Simulation summary

Task: estimate the r2SCAN result for Pb2AcNaS4(1 0 0) surface in I4/mmm, no. 139 (5.9 Å film).
Answer: surface energy 0.28 J/m2

Q: What does r2SCAN give for the Ga<sub>4</sub>BP<sub>4</sub>Sb(11-20) surface in R3m (7.6 Å thin film)?
A: The surface energy is 0.49 J/m2.

Task: estimate the HSE06 result for the (11-20) surface of Sr6Pt2Au in P-31m (7.4 Å film) (remark: doubtful: it includes the strain energy of another functional's geometry).
Answer: surface energy 0.57 J/m2

Task: estimate the LDA result for the PbTe<sub>2</sub>(001) surface in Pa-3 (11.4 Å thin film) (remark: doubtful: it includes the strain energy of another functional's geometry).
Answer: surface energy 0.24 J/m2

Q: What does LDA give for the YRhAu<sub>2</sub>(100) surface in I-4m2 (6.2 Å thin film) (remark: doubtful: it includes the strain energy of another functional's geometry)?
A: The surface energy is 1.90 J/m2.

Q: What does r2SCAN give for the Hf<sub>4</sub>SbAsP<sub>2</sub>(11-20) surface in P-6m2 (9.3 Å thin film)?
A: The surface energy is 1.72 J/m2.

Q: What does HSE06 give for the TiTa<sub>8</sub>(100) surface in I4/mmm (9.8 Å thin film) (remark: doubtful: it includes the strain energy of another functional's geometry)?
A: The surface energy is 2.57 J/m2.

Task: estimate the PET-OMat-S (machine-learned potential) result for the LaPtAs(11-20) surface in P-6m2 (8.7 Å thin film).
Answer: surface energy 1.07 J/m2

Q: What does PBEsol give for the (001) surface of HfTiN2 in I41/amd (4.4 Å film)?
A: The surface energy is 1.65 J/m2.

Q: What does HSE06 give for the BiSO<sub>3</sub>F(010) surface in P2<sub>1</sub>/m (3.5 Å thin film) (remark: doubtful: it includes the strain energy of another functional's geometry)?
A: The surface energy is 0.31 J/m2.

Q: What does PBEsol give for the (010) surface of MgCu2SiSe3Te in Cm (8.2 Å film)?
A: The surface energy is 0.51 J/m2.

Q: What does HSE06 give for the YScAgCu(110) surface in F-43m (9.7 Å thin film) (remark: doubtful: it includes the strain energy of another functional's geometry)?
A: The surface energy is 1.11 J/m2.

Q: What does PBEsol give for the scheelite LuNbO<sub>4</sub>(001) surface (5.4 Å thin film)?
A: The surface energy is 0.92 J/m2.

Q: What does PBEsol give for the Y<sub>6</sub>Sb<sub>5</sub>Se(010) surface in C2/m (19.2 Å thin film)?
A: The surface energy is 1.19 J/m2.

Q: What does mBEEF give for the Rb<sub>2</sub>TeCl<sub>6</sub>(101) surface in I4/m (5.9 Å thin film) (remark: doubtful: it includes the strain energy of another functional's geometry)?
A: The surface energy is 0.09 J/m2.

Q: What does PBEsol give for the InSbSe<sub>3</sub>(100) surface in Pnma (5.0 Å thin film)?
A: The surface energy is 0.22 J/m2.

Task: estimate the PET-OMAD-S (machine-learned potential) result for the (010) surface of Ba3Zn4Ge2 in C2/m (8.8 Å film).
Answer: surface energy 0.69 J/m2

Q: What does PBEsol give for the (11-20) surface of La2CuZnSi2 in P-6m2 (8.3 Å film)?
A: The surface energy is 1.41 J/m2.

Task: estimate the r2SCAN result for the (11-20) surface of BaSrTe2 in R3m (7.0 Å film).
Answer: surface energy 0.56 J/m2

Q: What does r2SCAN give for the CsCdTlCl<sub>6</sub>(11-20) surface in P312 (6.8 Å thin film)?
A: The surface energy is 0.14 J/m2.

Q: What does PBEsol give for the In<sub>3</sub>GaAsSb<sub>3</sub>(11-20) surface in R3m (6.7 Å thin film)?
A: The surface energy is 0.48 J/m2.

Q: What does PET-OMAD-S (machine-learned potential) give for the (110) surface of CdSnO2 in P21/m (8.3 Å film)?
A: The surface energy is 0.40 J/m2.

Task: estimate the r2SCAN result for the Na<sub>4</sub>InBr<sub>5</sub>(110) surface in I4/m (13.5 Å thin film).
Answer: surface energy 0.26 J/m2

Q: What does SevenNet-l3i5 (machine-learned potential) give for the (100) surface of Hf3RhCo2 in Cmmm (6.7 Å film)?
A: The surface energy is 1.31 J/m2.

Q: What does PBEsol give for the (100) surface of FeRh2Co in I-4m2 (5.5 Å film)?
A: The surface energy is 2.78 J/m2.

Q: What does MACE-MPA-0 (machine-learned potential) give for the (100) surface of Ni3Sn2Sb in Cmcm (5.9 Å film)?
A: The surface energy is 1.12 J/m2.

Task: estimate the vdW-DF3-opt2 result for the α-CaF<sub>2</sub>(311) surface (11.4 Å thin film) (remark: doubtful: it includes the strain energy of another functional's geometry).
Answer: surface energy 1.12 J/m2
In the lab, CaF2 (fluorite, Fm-3m) shows a surface energy of 0.45 J/m² (controlled cleavage).

Q: What does HSE06 give for the ScNiP(001) surface in Pnma (7.0 Å thin film) (remark: doubtful: it includes the strain energy of another functional's geometry)?
A: The surface energy is 2.14 J/m2.

Q: What does PET-MAD-S 1.6 (machine-learned potential) give for the Y<sub>2</sub>PdGe(100) surface in P2<sub>1</sub>/m (10.8 Å thin film)?
A: The surface energy is 0.99 J/m2.

Q: What does r2SCAN give for the (001) surface of VFe2Pd6 in Fmmm (11.5 Å film) (remark: doubtful)?
A: The surface energy is 1.81 J/m2.

Task: estimate the LDA result for the pyrite-type SiN<sub>2</sub>(110) surface (6.3 Å thin film) (remark: doubtful: it includes the strain energy of another functional's geometry).
Answer: surface energy 4.88 J/m2

Q: What does PET-MAD-S 1.6 (machine-learned potential) give for the YHf<sub>4</sub>Ru<sub>5</sub>(110) surface in P4/mmm (9.1 Å thin film)?
A: The surface energy is 2.45 J/m2.